Computed values

YRe$_{2}$ (space group P6$_{3}$/mmc) | r2SCAN | lattice constant a 5.403 Å | c lattice constant 8.814 Å; vs experiment: a = 5.396, c = 8.819 Å (MgZn2 type (C14))